HSE06 hybrid DFT gives a pair made of a Si dopant on a B site and the H interstitial (Si_B–H_i) in c-boron nitride (most stable geometry for each charge state) (remark: the pair may not be bound; not checked against measurements) a change in defect formation energy at -1.5% volumetric strain under hydrostatic deformation, charge state +2, Fermi level at the VBM of 440 meV, a change in defect formation energy at +1.5% volumetric strain under hydrostatic deformation, charge state +2, Fermi level at the VBM of -431 meV, a change in defect formation energy at -2% biaxial strain in the (001) plane, most favorable orientation, charge state +2, Fermi level at the VBM of 1056 meV, a change in defect formation energy at +2% biaxial strain in the (001) plane, most favorable orientation, charge state +2, Fermi level at the VBM of -583 meV, a formation energy at -1% strain under [110] uniaxial stress relative to the unstrained crystal, charge state +2, energetically most favourable orientation, Fermi level at the valence band maximum of 271 meV and a formation energy at +1% strain under [110] uniaxial stress relative to the unstrained crystal, charge state +2, energetically most favourable orientation, Fermi level at the valence band maximum of -222 meV.

HSE06 hybrid DFT predicts that the O interstitial (O_i) in zinc blende gallium arsenide (most stable geometry for each charge state) has a change in defect formation energy at -1.5% volumetric strain under hydrostatic deformation, charge state -2, Fermi level at the VBM of 51 meV, a change in defect formation energy at -2% biaxial strain in the (001) plane, most favorable orientation, charge state -2, Fermi level at the VBM of -82 meV and a formation energy at -1% strain under [110] uniaxial stress relative to the unstrained crystal, charge state -2, energetically most favourable orientation, Fermi level at the valence band maximum of -102 meV.

HSE06 hybrid DFT predicts that a pair made of a Cl dopant on an O site and a N dopant on an O site (Cl_O–N_O) in monoclinic zirconia (space group P2_1/c) (most stable geometry for each charge state) (remark: not checked against measurements) has a formation energy relative to the unstrained crystal at -1.5% hydrostatic volume strain, defect charge 0 of 102 meV, a formation energy relative to the unstrained crystal at +1.5% hydrostatic volume strain, defect charge 0 of -130 meV, an E_form(ε_biax = -2%) − E_form(ε_biax = 0), (001) plane, q = 0 of 596 meV, an E_form(ε_biax = +2%) − E_form(ε_biax = 0), (001) plane, q = 0 of -495 meV, a ΔE^f (q = 0, σ ∥ [100], ε = -1%) of 24 meV and a ΔE^f (q = 0, σ ∥ [100], ε = +1%) of -31 meV.

HSE06 hybrid DFT predicts that a pair made of a Li dopant on a Ga site and the F interstitial (Li_Ga–F_i) in wurtzite gallium nitride (space group P6_3mc) (most stable geometry for each charge state) (remark: not checked against measurements) has a change in defect formation energy at -1.5% volumetric strain under hydrostatic deformation, charge state -1, Fermi level at the VBM of 170 meV, a change in defect formation energy at +1.5% volumetric strain under hydrostatic deformation, charge state -1, Fermi level at the VBM of -172 meV, a formation enthalpy change of the defect in charge state -1 with -2% equibiaxial strain in the (001) plane, Fermi energy at the valence-band edge of 46 meV, a formation enthalpy change of the defect in charge state -1 with +2% equibiaxial strain in the (001) plane, Fermi energy at the valence-band edge of -274 meV, a formation energy at -1% strain under [100] uniaxial stress relative to the unstrained crystal, charge state -1, energetically most favourable orientation, Fermi level at the valence band maximum of -35 meV and a formation energy at +1% strain under [100] uniaxial stress relative to the unstrained crystal, charge state -1, energetically most favourable orientation, Fermi level at the valence band maximum of -62 meV.